DFT results

| formula | space group | system | functional | remark | result |
|---|---|---|---|---|---|
| In3Sc2YN6 | No. 8 | (001) biaxial strain, ε = +1.2% | MACE-MPA-0 (machine-learned potential) | - | energy relative to the unstrained cell 2.959 meV/atom; mean in-plane stress, positive in tension 3.006 GPa |
| Rh | P63/mmc | - | GGA-PBE | - | lowest optical phonon at the zone centre (negative if imaginary) 88.85 cm⁻¹ |
| SnGe2Se3 | Immm | - | HSE | doubtful: the step to a band edge, which was taken from another method's bands, may not hold here | calculated band gap 0.00 eV |
| Ga6Te3Se2S | - | sheet | r2SCAN+D3(BJ) | doubtful | electron affinity 3.99 eV |
| Ga4TeSeS2 | P3m1 | - | HSE06@PBE | - | calculated smallest direct gap 0.858 eV |
| Ir2NiSi6 | Immm | - | SCAN | doubtful: it includes the strain energy of another functional's geometry | formation energy -0.55 eV per atom |
| SnFe2BaO6 | No. 146 | - | SevenNet-0 (machine-learned potential) | - | bulk modulus 118 GPa |
| GeTiO4 | No. 216 | - | SevenNet-l3i5 (machine-learned potential) | - | formation energy -2.32 eV per atom |